Calculated properties

| formula | space group | case | method | remark | result |
|---|---|---|---|---|---|
| Ba2SrAl2SnO9 | P-3m1 | +1.5% biaxial strain in the (0001) plane | GGA-PBEsol | doubtful: the average over energy may be far from the value at the Fermi level itself, and can even change the other way | mean density of states in a window of roughly ±0.4 eV centred on E_F 0.691 states/eV per atom |
| ordered TiTa0.5Nb0.5NiAl5 | I4/mmm | - | GGA-PBEsol | - | mean density of states in a window of roughly ±0.4 eV centred on E_F 0.776 states/eV per atom; degree of spin polarisation around E_F 2.26 %; VRH shear modulus G 75.39 GPa; VRH Young's modulus 189.8 GPa; elastic modulus C11 291.8 GPa; elastic modulus C12 38.59 GPa |
| Co3 W1 | R-3m | - | r²SCAN | - | mean density of states in a window of roughly ±0.4 eV centred on E_F 0.588 states/eV per atom; degree of spin polarisation around E_F -9.39 %; largest atomic spin magnetic moment 0.834 μB |
| Mo3 O8 Sr2 | C2/m | with the lattice vectors of Sr2Ti3O8 | DFT-LDA | doubtful: a control may not isolate what it is meant to, or may not be quite as described | mean density of states in a window of roughly ±0.4 eV centred on E_F 0.586 states/eV per atom |
| La2MnPt3As4 | P-4m2 | no spin | r²SCAN | - | mean density of states in a window of roughly ±0.4 eV centred on E_F 0.505 states/eV per atom; E − E_FM (FM-initialized reference) 1601 meV per Mn atom |
| Ba1 Cu1 O6 Te1 | P-31c | - | MS-PBEl | - | mean density of states in a window of roughly ±0.4 eV centred on E_F 0.453 states/eV per atom |
| Al1 Co2 Si1 | Fm-3m | AFM stacking of FM (110) layers | rVV10 | - | mean density of states in a window of roughly ±0.4 eV centred on E_F 0.772 states/eV per atom; largest atomic spin magnetic moment 0.000 μB; ΔE vs. the FM-initialized calculation 51.60 meV per Co atom |
| La6GeTe3S2 | C2/m | -1.2% uniaxial strain along [010] | EV93 | - | mean density of states in a window of roughly ±0.4 eV centred on E_F 0.501 states/eV per atom |
| Ag2CuAsS4 | Aem2 | - | GGA-PBEsol | - | mean density of states in a window of roughly ±0.4 eV centred on E_F 0.507 states/eV per atom; energy per atom referenced to the I-4 atomic arrangement 70.69 meV per atom |
| Cd2SnGeP3As | Pm | - | OFR2 | - | mean density of states in a window of roughly ±0.4 eV centred on E_F 0.178 states/eV per atom |
| B2 O1 Ti3 | C2/c | - | GGA-PBEsol | - | mean density of states in a window of roughly ±0.4 eV centred on E_F 0.280 states/eV per atom; VRH shear modulus G 130.7 GPa; VRH Young's modulus 324.5 GPa; highest Gamma-point phonon wavenumber of the calculated cell 654.7 1/cm; energy per atom referenced to the C2/m atomic arrangement -18.09 meV per atom; ν_VRH 0.242 |
| PuAl3 | Pm-3m | +3% biaxial strain in the (001) plane | r²SCAN+SOC | - | mean density of states in a window of roughly ±0.4 eV centred on E_F 0.957 states/eV per atom; largest atomic spin magnetic moment 4.972 μB; maximum absolute local orbital moment 1.538 μB |